Calculated properties

PBE gives cubic perovskite barium titanate a theoretical smallest direct gap of 1.896 eV. When it is measured, the band gap is 3.41 eV (thermal gap from high-temperature equilibrium conductivity (above 600 C), conductivity minimum vs PO2).